DFT results

Task: estimate the HISS result for the Cs2YbCl4 (100) surface [I4/mmm] (5.3 Å thick layer).
Answer: computed lowest direct bandgap 3.444 eV

Task: estimate the GGA-PBEsol result for the Dy2Pd2Cd (100) surface [P4/mbm] (3.8 Å thick layer).
Answer: N(E) within ~0.2 eV of EF 3.455 states/eV per atom, spin polarisation of the electronic states near the Fermi level -78.24 % and largest on-site spin moment 4.498 μ_B

Task: estimate the HISS result for a neutral Ga-on-Sc antisite defect (17-fold site) in Sc3Cu6Ga5 [C2/m] (28-atom supercell).
Answer: N(E) within ~0.4 eV of EF 0.324 states/eV per atom

Q: What does rVV10 give for Br replacing S (site 3 of 4) in ordered SnS1.6Se0.4 [P-3m1] (1-in-24 replacement) (remark: doubtful)?
A: The substitutional energy is -0.2 eV.

Q: What does GGA-PBEsol give for Hg replacing Cd in K4CdCl6 [R-3c] (1-in-4 replacement)?
A: The substitutional energy is 1.5 eV.

Task: estimate the LDA result for the Sc3TeSe (010) surface [P2_1/m] (5.8 Å thick layer) (remark: doubtful: it includes the strain energy of another functional's geometry).
Answer: surface energy per unit area 1.3 J m-2

Q: What does MS-B86bl give for Au2Al [Pnma] (remark: doubtful: it includes the strain energy of another functional's geometry)?
A: The ΔEf is -0.4 eV per atom.
Experimentally, Au2Al (γ) has a formation enthalpy of -104.7 kJ/mol.

Q: What does LDA give for the Cs2KRhCl6 (110) surface [Fm-3m] (14.9 Å thick layer)?
A: The computed band gap is 1.2 eV.

Task: estimate the HSE result for the In3PSb2 (11-20) surface [P-3m1] (6.0 Å thick layer).
Answer: N(E) within ~0.2 eV of EF 0.385 states/eV per atom

Q: What does WC give for a neutral Cs interstitial in CsB3H3 [Fm-3m] (28-atom cell) (remark: doubtful)?
A: The total spin moment ms of the cell is 0.333 μ_B and the largest on-site spin moment is 0.004 μ_B.

Q: What does BEEF-vdW give for Sr2Au3Bi [Fmmm]?
A: The N(E) within ~0.4 eV of EF is 0.302 states/eV per atom.

Task: estimate the LDA result for the NiCu2 (0001) surface [P-3m1] (12.2 Å thick layer).
Answer: work function 5.3 eV

Q: What does DD-RSH-CAM give for Cd substituting for V in MgV2O5 [Cmcm] (8.33% Cd)?
A: The computed energy separation between the highest filled and lowest empty states is 2.330 eV, the total spin moment ms of the cell is 9 μ_B and the largest on-site spin moment is 0.828 μ_B.

Q: What does r2SCAN+D3(BJ) give for a sheet of CuNb2Se6 [C2/m] (2 layers)?
A: The work function is 5.2 eV.

Q: What does r²SCAN give for the IrCu3 (100) surface [P4/nmm] (5.4 Å thick layer)?
A: The surface energy per unit area is 2.1 J m-2.

Task: estimate the HSE result for a neutral Y interstitial in Y6Au5Sn [Cmmm] (36-atom cell, from the pure elements) (remark: doubtful: it includes the strain energy of another functional's geometry).
Answer: E_form 3.1 eV

Task: estimate the HSE result for Cd substituting for Sn in NiCuSn4 [P4/mmm] (1 in 16).
Answer: substitutional energy -0.3 eV

Q: What does HSE give for a neutral Ge-on-P antisite defect in tetragonal GeP (32-atom supercell)?
A: The N(E) within ~0.4 eV of EF is 0.214 states/eV per atom.

Q: What does r²SCAN give for Mo replacing Ag in orthorhombic AgCNS (1-in-8 replacement)?
A: The substitutional energy is 2.0 eV.

Task: estimate the r²SCAN result for the neutral Cl vacancy (site 3 of 3) in Y4AlCl5 [P-1] (supercell size: 30 atoms, reference: pure elements).
Answer: E_form 4.7 eV

Q: What does MACE-MPA-0 (machine-learned potential) give for the A15 W (110) surface (11.6 Å thick layer)?
A: The surface energy per unit area is 3.4 J m-2.
In the lab, W (Im-3m) shows a mean surface energy of 3 J/m².

Task: estimate the MS-B86bl result for the ordered Si0.5Sn0.5 (001) surface [P4_322] (7.4 Å film with H-terminated surfaces).
Answer: IP 5.3 eV

Task: estimate the r2SCAN+D3(BJ)+SOC result for a neutral Sc-on-As antisite defect in ordered Sc5Sb1.5As1.5 [P-62m] (supercell size: 32 atoms, reference: pure elements) (remark: doubtful: it includes the strain energy of another functional's geometry).
Answer: E_form 4.1 eV

Q: What does r²SCAN give for Ti3RhCo4Ir4 [P2/m]?
A: The modulus of rigidity (Hill average) is 108.0 GPa, the Hill-averaged Young's modulus is 278.1 GPa, the mixing enthalpy with respect to P2/m Ti3RhCo8 and P2/m Ti3RhIr8 is -4.759 meV/atom, the VRH Poisson's ratio is 0.288, the speed of sound (longitudinal, polycrystalline) is 5.289 km/s and the transverse acoustic velocity vT in polycrystalline form is 2.888 km/s.